formula	symmetry	system	theory	remark	result
Sr<sub>2</sub>ScAlO<sub>6</sub>	Fm-3m, cubic	-	rSCAN	doubtful: it includes the strain energy of another functional's geometry	ΔE<sub>f</sub> -3.01 eV atom⁻¹
Ta<sub>2</sub>Ti<sub>2</sub>Ir<sub>3</sub>Rh	Fmmm, orthorhombic	-	MACE-MPA-0 (machine-learned potential)	without LO-TO splitting	highest Γ-point phonon frequency 211 cm-1
Mg<sub>2</sub>NbPd<sub>3</sub>	P4/mmm, tetragonal	+1% isotropic strain within the (100) plane	MACE-MPA-0 (machine-learned potential)	-	minimum optical phonon frequency ω<sub>min</sub> at the Γ point (imaginary modes negative) 71.08 cm-1
CaAuAs	P6<sub>3</sub>mc, hexagonal	using the CaAuSb cell parameters	PET-OMAD-S (machine-learned potential)	-	minimum optical phonon frequency ω<sub>min</sub> at the Γ point (imaginary modes negative) 36.33 cm-1
CaCdC<sub>2</sub>N<sub>4</sub>	R-3m, rhombohedral	2:2 superlattice	HSE	-	calculated E<sub>g</sub> 3.96 eV
ordered Nb<sub>0.875</sub>Ta<sub>0.125</sub>	I4/mmm, tetragonal	-	GFN1-xTB (tight binding)	-	incompressibility 113 GPa
Al3Au4Zn	P4/mmm	-	PET-MAD-S 1.6 (machine-learned potential)	-	volume 16.1 Å³/atom
RbCdCl3	P63/mmc	+1.5% biaxial strain in the (10-10) plane, other dimensions held	HSE	-	average nearest-neighbor distance 2.847 Å; shortest Cl nearest-neighbour distance 2.642 Å; first-shell Cl bond distance (max.) 2.648 Å
PuCl<sub>3</sub> (plutonium(III) chloride)	P6<sub>3</sub>/m, hexagonal	+4.5% isotropic strain within the (0001) plane	BLYP+U	-	total magnetic moment per atom 1.25 Bohr magnetons per atom
MoSe<sub>2</sub> (molybdenum(IV) selenide)	R-3m, rhombohedral	-	LDA	-	minimum optical phonon frequency ω<sub>min</sub> at the Γ point (imaginary modes negative) 160.1 cm-1
Sc<sub>2</sub>AlN<sub>3</sub>	C2/m, monoclinic	+2.25% shear deformation between [010] and [100]	LDA	-	E<sub>strained</sub> − E<sub>unstrained</sub> 2.387 meV per atom; shear stress τ 3.396 GPa
Ta<sub>5</sub>Mo<sub>3</sub>	Pmm2, orthorhombic	-	EAM (force field)	-	incompressibility 216 GPa